{"compound": "cubic BAs (boron arsenide)", "space_group": "F-43m, no. 216", "system": "under uniaxial strain perpendicular to (111), in-plane lattice parameters fixed", "method": "r2SCAN", "length of the most stretched B–As bond at 0% tensile strain [angstrom]": 2.072, "length of the most stretched B–As bond at 1.2% tensile strain [angstrom]": 2.092, "length of the most stretched B–As bond at 3% tensile strain [angstrom]": 2.124, "length of the most stretched B–As bond at 6% tensile strain [angstrom]": 2.183, "length of the most stretched B–As bond at 9% tensile strain [angstrom]": 2.251, "length of the most stretched B–As bond at 12% tensile strain [angstrom]": 2.329}